Simulation summary

We ran LAK on r2SCAN geometries on an O atom (bonded to 2 In and 1 Ga; 3.39 Å from the defect) at an O vacancy holding one H (charge +1; as H on metal; the missing O was bonded to 1 In and 2 Ga; nearest metals Ga at 1.8 Å, In at 2.2 Å, Ga at 2.5 Å, Ga at 3.4 Å and Ga at 3.8 Å) in amorphous multicomponent oxide with In, Ga and Zn cations in a mole ratio of 2:3:1 (remark: such values missed their lab check; a learned potential made the glass) and found that its ¹⁷O QCC (C_Q) is -3.45 MHz.
We ran HSE06 on the C_{O}–F_{O} complex in low quartz (SiO₂) (overall spin moment 0 μB when the defect charge is +3, 1 μB when it is +2) (remark: one charge is never the lowest (negative U); the pair isn't bound at some charges; an unsure charge correction) and found that its total mass-weighted distortion ΔQ (+3/+2) is 1.96 amu^½ Å and its max. atomic displacement, +3/+2 is 0.17 angstrom.